Simulation summary

## triclinic Y$_{12}$SnSi$_{4}$S$_{28}$ (space group P1, #1)
r²SCAN results
zz component of the Sn electric-field-gradient tensor in its principal axis system: 1.76 ×10²¹ V/m²
(V$_{xx}$ − V$_{yy}$)/V$_{zz}$ at the Sn site: 0.39

## monoclinic SbTeI (space group C2/m, #12)
r2SCAN+rVV10 results
zz component of the I electric-field-gradient tensor in its principal axis system: -20.6 ×10²¹ V/m²
(V$_{xx}$ − V$_{yy}$)/V$_{zz}$ at the I site: 0.67
size of the I NMR quadrupolar coupling C$_{Q}$: 343 MHz
highest ν$_{NQR}$(I): 95.8 MHz